Task: estimate the result of a dielectric-dependent hybrid + spin-orbit coupling for BaTiO3/KNbO3 on SrTiO3(001) (remark: the hole barrier from the first layer into the second missed its lab check).
Answer: valence band offset (first layer relative to the second layer) 0.230 eV

Task: estimate the HSE06 + spin-orbit coupling result for an InSb0.3125As0.6875/Ga0.1875Al0.8125Sb heterostructure on InSb0.3125As0.6875(001).
Answer: valence band offset (first layer relative to the second layer) 0.006 eV and theoretical bandgap of the first layer 0.073 eV

Task: estimate the HSE06 + spin-orbit coupling result for Si0.90625Sn0.09375/Si0.59375Ge0.375Sn0.03125 on Ge(001) (remark: the electron barrier from the first layer into the second missed its lab check).
Answer: valence band offset (first layer relative to the second layer) -0.149 eV and theoretical bandgap of the first layer 0.662 eV

Q: What does HSE06 + spin-orbit coupling give for a Ga0.25Al0.75N/Al0.6875In0.3125N heterostructure on GaN(0001) (remark: this method failed a lab check: barrier for holes)?
A: The valence band offset (first layer relative to the second layer) is -0.184 eV.

Q: What does HSE06 + spin-orbit coupling give for an In0.125Al0.6875Ga0.1875N/Al0.75In0.25N heterostructure on GaN(0001) (remark: this method failed a lab check: barrier for holes)?
A: The valence band offset (first layer relative to the second layer) is -0.065 eV.

Q: What does HSE06 + spin-orbit coupling give for In0.3125Al0.4375Ga0.25N/GaN on GaN(0001) (remark: this method failed a lab check: barrier for holes)?
A: The valence band offset (first layer relative to the second layer) is -0.007 eV.

Task: estimate the HSE06 + spin-orbit coupling result for a Ga0.6875In0.3125N/Ga0.8125In0.1875N heterostructure on Ga0.6875In0.3125N(0001) (remark: this method failed a lab check: barrier for holes).
Answer: valence band offset (first layer relative to the second layer) 0.049 eV

Q: What does HSE06 + spin-orbit coupling give for an In0.0625Al0.3125Ga0.625N/GaN heterostructure on GaN(10−10) (remark: this method failed a lab check: barrier for holes)?
A: The valence band offset (first layer relative to the second layer) is -0.178 eV.

Q: What does HSE06 + spin-orbit coupling give for Al0.9375Ga0.0625N/In0.1875Al0.8125N on GaN(0001) (remark: this method failed a lab check: barrier for holes)?
A: The valence band offset (first layer relative to the second layer) is -0.053 eV.

Q: What does HSE06 + spin-orbit coupling give for an In0.125Al0.375Ga0.5N/GaN heterostructure on ZnO(0001) (remark: this method failed a lab check: barrier for holes)?
A: The valence band offset (first layer relative to the second layer) is -0.200 eV.

Task: estimate the HSE06 + spin-orbit coupling result for a Ga0.875In0.125N/In0.0625Al0.3125Ga0.625N heterostructure on GaN(10−10) (remark: this method failed a lab check: barrier for holes).
Answer: valence band offset (first layer relative to the second layer) 0.298 eV

Q: What does HSE06 + spin-orbit coupling give for a GaN/Al0.8125In0.1875N heterostructure on In0.125Ga0.875N(0001) (remark: this method failed a lab check: barrier for holes)?
A: The valence band offset (first layer relative to the second layer) is 0.381 eV.

Q: What does HSE06 + spin-orbit coupling give for a ZnSe0.3125S0.6875/Cd0.3125Mg0.6875S0.4375Se0.5625 heterostructure on GaAs(001) (remark: the hole barrier from the first layer into the second missed its lab check)?
A: The valence band offset (first layer relative to the second layer) is 0.407 eV.

Q: What does HSE06 + spin-orbit coupling give for an In0.125Al0.3125Ga0.5625N/Al0.8125In0.1875N heterostructure on GaN(10−10) (remark: this method failed a lab check: barrier for holes)?
A: The valence band offset (first layer relative to the second layer) is 0.363 eV.

Q: What does HSE06 + spin-orbit coupling give for a Ga0.3125Al0.6875N/Al0.75In0.25N heterostructure on GaN(0001) (remark: this method failed a lab check: barrier for holes)?
A: The valence band offset (first layer relative to the second layer) is -0.091 eV.

Task: estimate the HSE06 + spin-orbit coupling result for an In0.375Al0.5625Ga0.0625N/GaN heterostructure on ZnO(10−10) (remark: this method failed a lab check: barrier for holes).
Answer: valence band offset (first layer relative to the second layer) -0.243 eV